Computed values

K2TeI4 (space group I4/mmm) / PBEsol / stiffness matrix element C13 2.88 GPa / stiffness matrix element C33 14.64 GPa / stiffness matrix element C44 3.12 GPa / Hill-averaged Poisson ratio 0.282 / polycrystalline P-wave velocity 2.018 km/s / polycrystalline transverse sound velocity 1.112 km/s
MnPt4 (space group I4/m) / r2SCAN / average volume per atom 15.2 Å^3/atom
H1 La1 S2 (space group P2_1/m) / HSE06 / calculated band gap 3.42 eV
Ni1 P1 Ta1 (space group P-6m2) / PBEsol+DMFT / largest paramagnetic-state d-shell local moment at long times 0.020 μB / highest instantaneous on-site magnetic moment of the d electrons 0.982 μB / quasiparticle mass enhancement 1.054
Ge1 Si4 Sn3 (space group Pmm2) / HSE06 / enthalpy of formation 0.14 eV per atom
Ag2 La1 Si2 Sr1 (space group P-3m1), at the lattice parameters of SrLaAg2Ge2 / HSE06 / frequency of the lowest Γ-point optical mode (negative values denote imaginary frequencies) 73.93 1/cm
O1 V1 (space group P4/nmm), shear strain of +0.75% between the [100] and [001] directions / PBEsol (remark: without LO-TO splitting) / top zone-centre optical mode 488 1/cm
Hf2 Rh1 Zn1 (space group Fm-3m) / r2SCAN / ρ 12.39 g/cm³ / average nearest-neighbor distance 2.838 angstrom / unit cell dimension a 6.554 angstrom / average nearest-neighbor distance at the 8-coordinate Hf site 2.838 angstrom
Cs3CuF6 (space group P-1), at 4 GPa / HISS / calculated band gap 4.81 eV
Cd2 Pb1 Rb2 S4 (space group C2/m) / HSE06 / enthalpy of formation -0.90 eV per atom
Cl6 Mo1 Na1 (space group R-3), uniaxial [0001] strain of +2% / sX-LDA / maximum site-projected spin moment 1.017 μB
Ga1 N7 Sc6 (space group Immm) / MACE-MPA-0 (machine-learned potential) / frequency of the lowest Γ-point optical mode (negative values denote imaginary frequencies) -57.61 1/cm
S1 Se7 W4 (space group P3m1) / rVV10 / calculated band gap 0.00 eV
Mo3 N4 Nb3 (space group P4mm) / AM05 / DOS near EF (about ±0.2 eV) 0.389 states/eV per atom
Nb3Ti2Mo (space group Amm2) / HSE06 / enthalpy of formation 0.01 eV per atom
Ge1 Pb1 Si4 (space group P3m1) / HSE06 / stiffness matrix element C33 159.5 GPa / stiffness matrix element C44 43.47 GPa / Hill-averaged Poisson ratio 0.242 / polycrystalline P-wave velocity 5.343 km/s / polycrystalline transverse sound velocity 3.117 km/s / elastic Debye temperature θD 360.2 K